r2SCAN meta-GGA run on C1 Ge5 Pb1 Si1 [No. 25] finished: C–neighbour distance averaged over the 4 closest atoms = 2.107 Å
DFT (PBEsol) run on C1 O2 [No. 5] finished: C–neighbour distance averaged over the 4 closest atoms = 1.393 Å
r2SCAN meta-GGA run on C1 N4 Si3 [No. 6] finished: C–neighbour distance averaged over the 4 closest atoms = 1.655 Å, Si–neighbour distance averaged over the 4 closest atoms = 1.839 Å